Simulation summary

| formula | case | theory | remark | result |
|---|---|---|---|---|
| gas-phase reaction Hf(CH3O)(MeCp)2(CH3) + HOSiH2OSiH2OH → Hf(OSiH2OSiH2OH)(CH3O)(MeCp)(CH3) + MeCpH | second reactant: a molecular model of a pair of neighbouring silanols; surface modeled: silica; MeCpH: 1-methylcyclopentadiene | ωB97M-V//ωB97X-D3(BJ) | - | κ_Eckart (highest TS, 100 °C) 2.7; κ_Eckart (highest TS, 200 °C) 1.8; κ_Eckart (highest TS, 300 °C) 1.5; κ_Eckart (highest TS, 400 °C) 1.4 |
| protonolysis reaction ScCl3(g) + N2H4(g) → Sc(NH2NH)Cl2(g) + HCl(g) | - | ωB97M-V//ωB97X-D3(BJ) | - | κ_Eckart (highest TS, 100 °C) 1; κ_Eckart (highest TS, 200 °C) 1; κ_Eckart (highest TS, 300 °C) 1; κ_Eckart (highest TS, 400 °C) 1 |
| gas-phase reaction Ru(tmm)(CO)2 + C6H5OH → RuH(OC6H5)(tmm)(CO)2 | second reactant: a molecular model of a phenolic hydroxyl; surface modeled: an oxidised carbon mask, or a resist; tmm: trimethylenemethane | ωB97M-V//ωB97X-D3(BJ) (ωB97X-V for some structures) | - | Eckart-barrier tunneling enhancement factor at the highest saddle point of the singlet route at 100 °C 1; Eckart-barrier tunneling enhancement factor at the highest saddle point of the singlet route at 200 °C 1; Eckart-barrier tunneling enhancement factor at the highest saddle point of the singlet route at 300 °C 1; Eckart-barrier tunneling enhancement factor at the highest saddle point of the singlet route at 400 °C 1 |
| gas-phase oxidative addition Pt(CH3)2(cod) + HI → PtH(CH3)2(cod)I | cod: 1,5-cyclooctadiene | ωB97M-V//ωB97X-D3(BJ) | - | κ_Eckart (highest TS, 100 °C) 1; κ_Eckart (highest TS, 200 °C) 1; κ_Eckart (highest TS, 300 °C) 1; κ_Eckart (highest TS, 400 °C) 1 |
| gas-phase protolysis Ru(EtCp)2 + CH3OH → Ru(CH3O)(EtCp) + EtCpH | EtCpH: 1-ethylcyclopentadiene | ωB97M-V//ωB97X-D3(BJ) | - | κ_Eckart (highest TS, 100 °C) 1; κ_Eckart (highest TS, 200 °C) 1; κ_Eckart (highest TS, 300 °C) 1; κ_Eckart (highest TS, 400 °C) 1 |
| H + IrF6 → HF + IrF5 (abstraction, gas phase) | - | ωB97M-V//ωB97X-D3(BJ) | spin-contaminated | κ_Eckart (highest TS, 100 °C) 1.1; κ_Eckart (highest TS, 200 °C) 1.1; κ_Eckart (highest TS, 300 °C) 1; κ_Eckart (highest TS, 400 °C) 1 |
| the gas-phase protolysis Mo(CH2CHCH2)Cp(CO)2 + CH3OH → Mo(CH2CHCH2)(CH3O)(CO)2 + CpH | - | ωB97M-V//ωB97X-D3(BJ) | - | κ_Eckart (highest TS, 100 °C) 1; κ_Eckart (highest TS, 200 °C) 1; κ_Eckart (highest TS, 300 °C) 1; κ_Eckart (highest TS, 400 °C) 1 |
| gas-phase reaction Si(OCH3)3(CH2CH2CH3) + SiH(OSiH3)3 → Si(OCH3)2(CH2CH2CH3)(Si(OSiH3)3) + CH3OH | second reactant: a molecular model of a hydride; surface modeled: silica | ωB97M-V//ωB97X-D3(BJ) | - | κ_Eckart (highest TS, 100 °C) 1.3; κ_Eckart (highest TS, 200 °C) 1.2; κ_Eckart (highest TS, 300 °C) 1.1; κ_Eckart (highest TS, 400 °C) 1.1 |
| the gas-phase ligand exchange SiH3N(CH3)2 + Al(C2H5)3 → SiH2(CH2CH3)(N(CH3)2) + AlH(C2H5)2 | - | ωB97M-V//ωB97X-D3(BJ) | - | κ_Eckart (highest TS, 100 °C) 1; κ_Eckart (highest TS, 200 °C) 1; κ_Eckart (highest TS, 300 °C) 1; κ_Eckart (highest TS, 400 °C) 1 |
| the gas-phase reaction CoCp(CO)2 + Si(OH)4 → Co(OSi(OH)3)(CO)2 + CpH | second reactant: a molecular model of a silanol, in a model with no Si-H; surface modeled: silica | ωB97M-V//ωB97X-D3(BJ) | - | Eckart transmission coefficient κ at 100 °C (highest TS, triplet pathway) 1; Eckart transmission coefficient κ at 200 °C (highest TS, triplet pathway) 1; Eckart transmission coefficient κ at 300 °C (highest TS, triplet pathway) 1; Eckart transmission coefficient κ at 400 °C (highest TS, triplet pathway) 1 |
| exchange reaction Ir(acac)(CO)2 (g) + SiCl4 (g) → IrCl(CO)2 (g) + SiCl3OC(CH3)(CHC(CH3)(O)) (g) | acac: acetylacetonate | ωB97M-V//ωB97X-D3(BJ) | - | κ_Eckart (highest TS, 100 °C) 1; κ_Eckart (highest TS, 200 °C) 1; κ_Eckart (highest TS, 300 °C) 1; κ_Eckart (highest TS, 400 °C) 1 |
| the gas-phase oxidative addition Ir(acac)(CO) + N2H4 → Ir(acac)(NH2)2(CO) | acac: acetylacetonate | ωB97M-V//ωB97X-D3(BJ) | spin-contaminated | κ_Eckart (highest TS, 100 °C) 2.5; κ_Eckart (highest TS, 200 °C) 1.8; κ_Eckart (highest TS, 300 °C) 1.5; κ_Eckart (highest TS, 400 °C) 1.3 |
| gas-phase oxidative addition Rh(MeCp) + Si2H6 → Rh(MeCp)(SiH3)2 | - | ωB97M-V//ωB97X-D3(BJ) | - | Eckart transmission coefficient κ at 100 °C (highest TS, triplet pathway) 1; Eckart transmission coefficient κ at 200 °C (highest TS, triplet pathway) 1; Eckart transmission coefficient κ at 300 °C (highest TS, triplet pathway) 1; Eckart transmission coefficient κ at 400 °C (highest TS, triplet pathway) 1 |
| the gas-phase addition MoO2I2 + NH3 → MoO(NH2)(OH)I2 | - | ωB97M-V//ωB97X-D3(BJ) | - | κ_Eckart (highest TS, 100 °C) 2.6; κ_Eckart (highest TS, 200 °C) 1.7; κ_Eckart (highest TS, 300 °C) 1.5; κ_Eckart (highest TS, 400 °C) 1.3 |
| gas-phase ligand exchange ScCp3 + Al(CH3)3 → Sc(CH3)Cp2 + Al(CH3)2Cp | - | ωB97M-V//ωB97X-D3(BJ) | - | κ_Eckart (highest TS, 100 °C) 1; κ_Eckart (highest TS, 200 °C) 1; κ_Eckart (highest TS, 300 °C) 1; κ_Eckart (highest TS, 400 °C) 1 |
| addition MoO2Br2(g) + SiH4(g) → Mo(SiH3O)(OH)Br2(g) | - | ωB97M-V//ωB97X-D3(BJ) | - | Eckart-barrier tunneling enhancement factor at the highest saddle point of the singlet route at 100 °C 5.5; Eckart-barrier tunneling enhancement factor at the highest saddle point of the singlet route at 200 °C 2.5; Eckart-barrier tunneling enhancement factor at the highest saddle point of the singlet route at 300 °C 1.8; Eckart-barrier tunneling enhancement factor at the highest saddle point of the singlet route at 400 °C 1.5 |
| gas-phase ligand exchange Cu(Me-amd) + AlH3 → CuH + AlH2(Me-amd) | Me-amd: N,N'-dimethylacetamidinate | ωB97M-V//ωB97X-D3(BJ) | - | κ_Eckart (highest TS, 100 °C) 1; κ_Eckart (highest TS, 200 °C) 1; κ_Eckart (highest TS, 300 °C) 1; κ_Eckart (highest TS, 400 °C) 1 |
| formation of PtH2(CH2CHCH2)2 from Pt(CH2CHCH2)2 and H2 by gas-phase oxidative addition | - | ωB97M-V//ωB97X-D3(BJ) | - | κ_Eckart (highest TS, 100 °C) 1.3; κ_Eckart (highest TS, 200 °C) 1.2; κ_Eckart (highest TS, 300 °C) 1.1; κ_Eckart (highest TS, 400 °C) 1.1 |
| protonolysis reaction SiH2Cl2(g) + CH3CH(CH3)OH(g) → SiHCl2OCH(CH3)2(g) + H2(g) | - | ωB97M-V//ωB97X-D3(BJ) | - | κ_Eckart (highest TS, 100 °C) 4.2; κ_Eckart (highest TS, 200 °C) 2.2; κ_Eckart (highest TS, 300 °C) 1.7; κ_Eckart (highest TS, 400 °C) 1.5 |
| the gas-phase reaction MoCl5 + SiH(NH2)3 → MoHCl4 + SiCl(NH2)3 | second reactant: a molecular model of a hydride on nitride; surface modeled: silicon nitride | ωB97M-V//ωB97X-D3(BJ) | - | κ_Eckart (highest TS, 100 °C) 1; κ_Eckart (highest TS, 200 °C) 1; κ_Eckart (highest TS, 300 °C) 1; κ_Eckart (highest TS, 400 °C) 1 |
| gas-phase protolysis RuCp2 + HCl → RuCpCl + CpH | - | ωB97M-V//ωB97X-D3(BJ) | - | κ_Eckart (highest TS, 100 °C) 1; κ_Eckart (highest TS, 200 °C) 1; κ_Eckart (highest TS, 300 °C) 1; κ_Eckart (highest TS, 400 °C) 1 |
| gas-phase reaction HfCpCl3 + HOSiH2OSiH2OH → Hf(OSiH2OSiH2OH)CpCl2 + HCl | second reactant: a molecular model of a pair of neighbouring silanols; surface modeled: silica | ωB97M-V//ωB97X-D3(BJ) | another of the model's groups binds in the highest saddle, which may lie too low | κ_Eckart (highest TS, 100 °C) 1; κ_Eckart (highest TS, 200 °C) 1; κ_Eckart (highest TS, 300 °C) 1; κ_Eckart (highest TS, 400 °C) 1 |
| protonolysis reaction MoO2I2(g) + N2H4(g) → MoO2(NH2NH)I(g) + HI(g) | - | ωB97M-V//ωB97X-D3(BJ) | - | κ_Eckart (highest TS, 100 °C) 1; κ_Eckart (highest TS, 200 °C) 1; κ_Eckart (highest TS, 300 °C) 1; κ_Eckart (highest TS, 400 °C) 1 |
| the gas-phase ligand exchange SiHCl3 + Zn(C2H5)2 → SiHCl2CH2CH3 + Zn(C2H5)Cl | - | ωB97M-V//ωB97X-D3(BJ) | - | κ_Eckart (highest TS, 100 °C) 1; κ_Eckart (highest TS, 200 °C) 1; κ_Eckart (highest TS, 300 °C) 1; κ_Eckart (highest TS, 400 °C) 1 |
| metathesis reaction MoOCl4 + Al(CH3)3 → MoO(CH3)Cl3 + Al(CH3)2Cl in the gas phase | - | ωB97M-V//ωB97X-D3(BJ) | - | κ_Eckart (highest TS, 100 °C) 1; κ_Eckart (highest TS, 200 °C) 1; κ_Eckart (highest TS, 300 °C) 1; κ_Eckart (highest TS, 400 °C) 1 |
| gas-phase reaction MoOF4 + SiH(NH2)3 → MoH(OSi(NH2)3)F4 | second reactant: a molecular model of a hydride on nitride; surface modeled: silicon nitride | ωB97M-V//ωB97X-D3(BJ) | another of the model's groups binds in the highest saddle, which may lie too low | κ_Eckart (highest TS, 100 °C) 1; κ_Eckart (highest TS, 200 °C) 1; κ_Eckart (highest TS, 300 °C) 1; κ_Eckart (highest TS, 400 °C) 1 |
| gas-phase silylation Cu(dmap)2 + SiH4 → Cu(SiH3)(dmap) + Hdmap | Hdmap: 1-dimethylamino-2-propanol, dmap: 1-dimethylamino-2-propoxide | ωB97M-V//ωB97X-D3(BJ) | - | κ_Eckart (highest TS, 100 °C) 1; κ_Eckart (highest TS, 200 °C) 1; κ_Eckart (highest TS, 300 °C) 1; κ_Eckart (highest TS, 400 °C) 1 |
| gas-phase silylation reaction Ti(N(CH3)2)4 + Si2H6 → Ti(N(CH3)2)3(SiH3) + SiH3N(CH3)2 | - | ωB97M-V//ωB97X-D3(BJ) | - | κ_Eckart (highest TS, 100 °C) 1; κ_Eckart (highest TS, 200 °C) 1; κ_Eckart (highest TS, 300 °C) 1; κ_Eckart (highest TS, 400 °C) 1 |
| metathesis reaction SiHCl3 + AlCl3 → SiCl4 + AlHCl2 in the gas phase | - | ωB97M-V//ωB97X-D3(BJ) | - | κ_Eckart (highest TS, 100 °C) 1; κ_Eckart (highest TS, 200 °C) 1; κ_Eckart (highest TS, 300 °C) 1; κ_Eckart (highest TS, 400 °C) 1 |
| gas-phase reaction Si(CH3)3(OCH3) + SiF(OH)(OSiH3)2 → Si(CH3)3(OSiF(OSiH3)2) + CH3OH | second reactant: a molecular model of a silanol beside a fluoride; surface modeled: silica | ωB97M-V//ωB97X-D3(BJ) | - | κ_Eckart (highest TS, 100 °C) 1; κ_Eckart (highest TS, 200 °C) 1; κ_Eckart (highest TS, 300 °C) 1; κ_Eckart (highest TS, 400 °C) 1 |
| gas-phase reaction SiCl3(CH2CH2CH3) + cyclo[CH2SiH2CH2SiH2] → SiCl2(CH2CH2CH3)(CH2SiH2CH2SiH2Cl) | second reactant: a molecular model of a carbosilane ring of two Si; surface modeled: a low-k organosilicate | ωB97M-V//ωB97X-D3(BJ) | - | κ_Eckart (highest TS, 100 °C) 1; κ_Eckart (highest TS, 200 °C) 1; κ_Eckart (highest TS, 300 °C) 1; κ_Eckart (highest TS, 400 °C) 1 |
| gas-phase reaction WF6 + Si(NH2)(OSiH3)3 → W(NHSi(OSiH3)3)F5 + HF | second reactant: a molecular model of an amino group on oxide; surface modeled: silicon oxynitride | ωB97M-V//ωB97X-D3(BJ) | - | κ_Eckart (highest TS, 100 °C) 1; κ_Eckart (highest TS, 200 °C) 1; κ_Eckart (highest TS, 300 °C) 1; κ_Eckart (highest TS, 400 °C) 1 |